Task: estimate the ωB97M(2) with measured sublimation enthalpies result for the reaction Cu(P(CH3)3)Cp(g) + Al(CH3)3(g) → Cu(s) + Al(CH3)2Cp(g) + P(CH3)3(g) + 1/2 C2H4(g) + 1/2 H2(g) (remark: the same calculation in ωB97M-V missed its lab check).
Answer: enthalpy of reaction at 298 K 0.49 eV

Q: What does CCSD(T) with measured sublimation enthalpies give for the reaction RhCp(CO)2(g) + 1/2 CH3OH(g) → Rh(s) + CpH(g) + 1/2 HCHO(g) + 2 CO(g)?
A: The enthalpy of reaction at 298 K is 1.21 eV.